DFT results

Bi2TeO6 in P212121; r2SCAN with spin-orbit coupling; electronic band gap Eg at the r²SCAN+SOC level 2.50 eV
monoclinic SnBeZnSiN4 in Pc, monoclinic; r2SCAN with spin-orbit coupling; electronic band gap Eg at the r²SCAN+SOC level 2.73 eV
tetragonal Cd10P2O4S9F4 in I-4, tetragonal; r2SCAN with spin-orbit coupling; electronic band gap Eg at the r²SCAN+SOC level 1.73 eV
orthorhombic ZnCd2Li6Si3Se12 in Pmn21, orthorhombic; r2SCAN with spin-orbit coupling; electronic band gap Eg at the r²SCAN+SOC level 2.47 eV
La7BiO12 in R-3; r2SCAN with spin-orbit coupling; electronic band gap Eg at the r²SCAN+SOC level 3.03 eV
triclinic Cd7Mg16Bi2Te23 in P1, triclinic; r2SCAN with spin-orbit coupling; electronic band gap Eg at the r²SCAN+SOC level 0.55 eV